Computed values

[PBEsol] Sc4TaTiCo6 (I4/mmm, #139): density of states within about 0.4 eV of the Fermi energy = 0.763 states/eV per atom, spin polarization near the Fermi level = 8.14 %, Hill-averaged shear modulus G_H = 59.03 GPa, E_Hill = 154.9 GPa, C11 = 214.8 GPa, C12 = 93.06 GPa
[r2SCAN+SOC] Ir2Ga5 (C2/c, #15): density of states within about 0.4 eV of the Fermi energy = 0.173 states/eV per atom
[HSE06] Sc2GeTe (P6_3/mmc, #194): density of states within about 0.4 eV of the Fermi energy = 0.135 states/eV per atom
[vdW-DF-cx] IrGe4 (P3_121, #152), -4.5% (0001) biaxial strain: density of states within about 0.4 eV of the Fermi energy = 0.248 states/eV per atom
[LDA] SrMnSn3 (Pm-3m, #221), in the unit cell of SrMnGa3: density of states within about 0.4 eV of the Fermi energy = 0.673 states/eV per atom, spin polarization near the Fermi level = 0.89 %, max. atomic spin moment m_s = 1.227 μB
[PBEsol] BiNi2F9 (P321, #150): density of states within about 0.4 eV of the Fermi energy = 0.274 states/eV per atom, spin polarization near the Fermi level = 35.36 %, max. atomic spin moment m_s = 0.823 μB
[MS0] NbWMo2Te8 (Pmm2, #25): density of states within about 0.4 eV of the Fermi energy = 0.357 states/eV per atom
[LDA] CoPt2Ni3Si6 (P4mm, #99), uniaxial [110] strain of +1%: density of states within about 0.4 eV of the Fermi energy = 0.294 states/eV per atom
[r2SCAN] Zn3Sn3Se5Te (C2/m, #12): density of states within about 0.4 eV of the Fermi energy = 0.228 states/eV per atom
[v2-sregTM] As8Te3 (R-3m, #166) (remark: doubtful: the k-mesh, or the interpolation on it, may be too coarse): density of states within about 0.4 eV of the Fermi energy = 0.188 states/eV per atom
[optB88-vdW] MoReS2Te2 (Cm, #8), applied [001]–[010] shear of +3.6%: density of states within about 0.4 eV of the Fermi energy = 0.270 states/eV per atom
[HSE06] Ni2Pd2Au3In2 (P-1, #2), P-1 ordering, 43% unlike pairs: density of states within about 0.4 eV of the Fermi energy = 0.288 states/eV per atom
[r2SCAN] Zr5SnSi2 (I4/mcm): density of states within about 0.4 eV of the Fermi energy = 0.937 states/eV per atom
[rev-vdW-DF2] Ta5S8 (C2/m, #12), pressure: 4.5 GPa: density of states within about 0.4 eV of the Fermi energy = 0.343 states/eV per atom
[PBEsol] ordered NiSi1.5Ge0.5 (Pn-3m, #224): density of states within about 0.4 eV of the Fermi energy = 0.274 states/eV per atom
[r2SCAN] ZrSnSi4CGe5 (R3, #146): density of states within about 0.4 eV of the Fermi energy = 0.428 states/eV per atom